Computed values

PBEsol predicts that the (11-20) surface of Ba4CaTe5 (space group R-3m) (4.8 Å film) has an electron affinity of 2.2 eV.
PBEsol predicts that Pd substituting for Ni in NbFeIrNi (space group Pmmm) (1 in 8) has a substitution energy of 0.1 eV.
HISS+SOC gives GeHfO8Sn2 (space group No. 65) a theoretical band gap of 4.8 eV.
r2SCAN+D3(BJ) gives Ag2InMg8 (space group No. 44) a theoretical band gap of 0.0 eV.